Compound, Space group, Functional, ħω_p [eV], rms band velocity at the Fermi level [×10⁵ m/s], λ × ρ0 [×10⁻¹⁶ Ω m²], Smallest principal plasma frequency [eV], Largest principal plasma frequency [eV], Electrical resistivity times electron mean free path (ρ·λ) for transport along the best axis [×10⁻¹⁶ Ω m²]
La3Ge3Si2, Cmcm, r2SCAN meta-GGA, 2.92, 4.02, 25.2, 2.01, 3.64, 16.4
Fe3IrSi4, R3, r2SCAN meta-GGA, 1.76, 1.66, 29.5, 1.71, 1.79, 29.3